Computed values

r²SCAN+rVV10 predicts that Co$_{3}$PtAl$_{4}$ in R3 has a V/N of 13 Å3/atom.
PBEsol gives substitutional tantalum on the hafnium site (Ta$_{\mathrm{Hf}}$) in ordered Hf$_{0.5}$Zr$_{0.5}$N in P-6m2 (8.33% Ta) an electronic DOS in a window of about ±0.4 eV centered on the Fermi energy of 0.263 states/eV per atom.
HSE06 gives the (100) surface of Pt$_{2}$Pd$_{2}$Ni$_{5}$ in C2/m (5.2 Å film) (remark: doubtful: it includes the strain energy of another functional's geometry) a surface energy of 1.8 J/m^2.
TM predicts that a neutral cobalt-on-ruthenium antisite (Co$_{\mathrm{Ru}}$) (site 2 of 3) in Ru$_{5}$CoAl$_{6}$ in P4/mmm (24-atom cell) has an electronic DOS in a window of about ±0.4 eV centered on the Fermi energy of 0.691 states/eV per atom.
HSEsol gives the (100) surface of Sc$_{4}$AsTe$_{3}$ in I4/mmm (14.2 Å film) an E$_{vac}$ − E$_{F}$ of 3.2 eV.
PBEsol predicts that the (101) surface of La4YSn3 in I4/mcm (11.1 Å film) has a surface energy of 1.0 J/m^2.
LDA predicts that the (100) surface of LiO$_{3}$ in Imm2 (4.1 Å film) has an E$_{vac}$ − E$_{F}$ of 5.5 eV.
MS-PBEl predicts that Pt2Cu5Ge in Pbam has an electronic DOS in a window of about ±0.4 eV centered on the Fermi energy of 0.326 states/eV per atom.
HSE06 predicts that the (110) surface of Ta$_{2}$Mo$_{3}$ in P4/mmm (9.0 Å film) has a computed electronic band gap of 0.0 eV.
r²SCAN predicts that Pd$_{3}$TeSe$_{3}$ in Cm has an incompressibility of 75 GPa.
WC gives Mg$_{3}$Tl$_{4}$Al$_{2}$ in C2/m a heat of formation of 0.1 eV/atom.
SevenNet-0 (machine-learned potential) gives LuSc$_{3}$Ni$_{2}$Ga$_{2}$ in I4mm a V/N of 18 Å3/atom.
r²SCAN+rVV10 gives Mg substituting for Nb (12-fold site) in Nb3B2 in P4/mbm (1 in 18) an electronic DOS in a window of about ±0.4 eV centered on the Fermi energy of 0.325 states/eV per atom.
r²SCAN predicts that Ta$_{9}$Pd$_{25}$Si$_{2}$ in Immm (middle pair) has an electronic DOS in a window of about ±0.4 eV centered on the Fermi energy of 0.408 states/eV per atom and an energy of the pair relative to the two isolated defects of 0.144 eV.
r²SCAN+SOC predicts that the (111) surface of La$_{3}$Sb in Pm-3m (8.5 Å film) has an electronic DOS in a window of about ±0.2 eV centered on the Fermi energy of 1.385 states/eV per atom.
r²SCAN gives substitutional arsenic on the selenium site (As$_{\mathrm{Se}}$) (site 2 of 2) in TaW$_{4}$S$_{8}$Se$_{2}$ in P1 (1 in 4) (remark: doubtful: the average over energy may be far from the value at the Fermi level itself, and can even change the other way) an electronic DOS in a window of about ±0.4 eV centered on the Fermi energy of 0.299 states/eV per atom.
r²SCAN predicts that the (100) surface of ordered Cd$_{0.4}$Zn$_{0.6}$S$_{0.4}$Se$_{0.6}$ in Imm2 (6.0 Å film) has a surface energy of 0.5 J/m^2.
HSEsol gives substitutional niobium on the tantalum site (Nb$_{\mathrm{Ta}}$) (site 1 of 3) in Ta$_{3}$Si$_{5}$C$_{8}$ in P3m1 (16.7% Nb) an electronic DOS in a window of about ±0.4 eV centered on the Fermi energy of 0.234 states/eV per atom.
PBEsol predicts that a neutral missing palladium atom (V$_{\mathrm{Pd}}$) (site 2 of 4) in Pd$_{13}$Tl$_{9}$ in P-3m1 (44-atom cell) has an electronic DOS in a window of about ±0.4 eV centered on the Fermi energy of 0.385 states/eV per atom.
r²SCAN+D3(BJ)-ATM gives HfNbAg2Ge4 in Imma an electronic DOS in a window of about ±0.4 eV centered on the Fermi energy of 0.230 states/eV per atom.
PBEsol predicts that substitutional selenium on the silver site (Se$_{\mathrm{Ag}}$) in AgAlO$_{2}$ in P6$_{3}$/mmc (1 in 8) (remark: doubtful) has a total spin magnetic moment of the cell of 0.101 μ_B and a maximum local spin moment of 0.021 μ_B.
PBEsol gives VCrFeSi in F-43m (remark: without LO-TO splitting) a highest optical phonon frequency at Γ of 366 cm-1.
LDA predicts that substitutional lithium on the germanium site (Li$_{\mathrm{Ge}}$) in CuAl2-type FeGe$_{2}$ (1 in 16) has an electronic DOS in a window of about ±0.4 eV centered on the Fermi energy of 0.599 states/eV per atom, a DOS spin polarization near E$_{F}$ of -26.88 %, a total spin magnetic moment of the cell of 9.176 μ_B and a maximum local spin moment of 1.310 μ_B.
PBEsol predicts that the (11-20) surface of Pb$_{2}$SnSTe$_{2}$ in P3m1 (4.4 Å film) has a surface energy of 0.2 J/m^2.